Calculated properties

crystal, case, method, remark, thermochemical reaction threshold ΔE(0 K) [eV]
electron-attachment-induced cleavage of vapor-phase SbCl2Br into neutral SbClBr and the atomic chlorine anion, -, ωB97M-V//ωB97X-D3(BJ), not checked against measurements, -0.28
gas-phase electron-impact dissociative ionization Re(NH2) + e⁻ → Re⁺ + NH2 + 2e⁻, -, ωB97M-V//ωB97X-D3(BJ), "not checked against measurements; unsure, as CCSD(T) disagrees", 10.60
gas-phase dissociative electron attachment e⁻ + TaCl4(NMe2) → TaCl4⁻ + NMe2, -, ωB97M-V//ωB97X-D3(BJ), not checked against measurements; a ground state's spin is unsure, 1.22
the gas-phase dissociative ionization e⁻ + Ta(OMe)2 → Ta(OMe)⁺ + OCH3 + 2 e⁻, -, PBE0-D3(BJ)//ωB97X-D3(BJ), not checked against measurements; a ground state's spin is unsure, 11.60
the gas-phase dissociative ionization e⁻ + CaCl → Ca⁺ + Cl + 2 e⁻, -, CCSD(T)//ωB97X-D3(BJ), not checked against measurements, 10.20
the gas-phase dissociative ionization e⁻ + BEtCl2 → BEtCl⁺ + Cl + 2 e⁻, -, B2GP-PLYP-D3(BJ)//ωB97X-D3(BJ), not checked against measurements, 11.69
gas-phase DEA process e⁻ + Ir(PF3) → Ir + PF3⁻, -, r2SCAN-D4//ωB97X-D3(BJ), "not checked against measurements; includes a large, rough spin-orbit shift", 3.00
gas-phase dissociative ionization e⁻ + GaBr3(PMe3) → GaBr2(PMe3)⁺ + Br + 2 e⁻, -, PBE0-D3(BJ)//ωB97X-D3(BJ), not checked against measurements, 9.75
the gas-phase dissociative electron attachment e⁻ + Mn(OH)(CO)3 → Mn(OH)(CO)2⁻ + CO, -, PBE0-D3(BJ)//ωB97X-D3(BJ), not checked against measurements; the double hybrid and the other functionals disagree; a ground state's spin is unsure, -0.27
electron-attachment-induced cleavage of vapor-phase AlOF2 into neutral AlOF and the atomic fluorine anion, -, CCSD(T)//ωB97X-D3(BJ), not checked against measurements, 1.59
gas-phase ion-pair formation e⁻ + RhMeF → RhF⁻ + CH3⁺ + e⁻, -, CCSD(T)//ωB97X-D3(BJ), not checked against measurements; a ground state's spin is unsure, 10.72
the gas-phase ion-pair formation e⁻ + Mo(NtBu)H2 → Mo(NtBu)H⁺ + H⁻ + e⁻, -, ωB97M-V//ωB97X-D3(BJ), not checked against measurements, 8.59
the gas-phase dissociative electron attachment e⁻ + Te(tBu) → Te⁻ + tBu, -, PBE0-D3(BJ)//ωB97X-D3(BJ), not checked against measurements, 0.03
gas-phase electron-impact dissociative ionization MoOCl(NH2) + e⁻ → NH2⁺ + MoOCl + 2e⁻, -, ωB97M-V//ωB97X-D3(BJ), not checked against measurements; a ground state's spin is unsure, 14.83
gas-phase dissociative ionization e⁻ + AlMe(dmae) → Al(dmae)⁺ + CH3 + 2 e⁻, dmae: 2-dimethylaminoethoxo, PBE0-D3(BJ)//ωB97X-D3(BJ), not checked against measurements, 8.56
formation of the AsCl3⁺/O⁻ ion pair in electron collisions with free AsOCl3 molecules, -, CCSD(T)//ωB97X-D3(BJ), not checked against measurements, 12.10
dissociative ionization of gaseous InOI into InO + I⁺ + 2 e⁻ by electron impact, -, B2GP-PLYP-D3(BJ)//ωB97X-D3(BJ), not checked against measurements, 12.65
gas-phase dissociative electron attachment e⁻ + MoCl(OMe) → Mo(OMe)⁻ + Cl, -, B2GP-PLYP-D3(BJ)//ωB97X-D3(BJ), not checked against measurements, 3.75
gas-phase dissociative ionization e⁻ + SiMe2(nBu) → SiMe2⁺ + nBu + 2 e⁻, -, CCSD(T)//ωB97X-D3(BJ), not checked against measurements, 10.37
gas-phase dissociative ionization e⁻ + 4-NCC6H4NH2 → C6H6N (SMILES Nc1cc[c]cc1) + CN⁺ + 2 e⁻, parent molecule: 4-aminobenzonitrile, r2SCAN-D4//ωB97X-D3(BJ), -, 19.68
the gas-phase dissociative ionization e⁻ + ReO2(OH) → ReO(OH) + O⁺ + 2 e⁻, -, PBE0-D3(BJ)//ωB97X-D3(BJ), not checked against measurements, 20.65
gas-phase dissociative electron attachment e⁻ + InCpCl2 → InCpCl⁻ (rearranged) + Cl, -, r2SCAN-D4//ωB97X-D3(BJ), not checked against measurements, 0.70
the gas-phase ion-pair formation e⁻ + Si(OMe)3(OPh) → Si(OMe)2(OPh)⁺ + OCH3⁻ + e⁻, -, r2SCAN-D4//ωB97X-D3(BJ), not checked against measurements, 9.89
gas-phase EI fragmentation GeF2Br + e⁻ → [GeFBr]⁺ + F + 2e⁻, -, CCSD(T)//ωB97X-D3(BJ), not checked against measurements, 13.52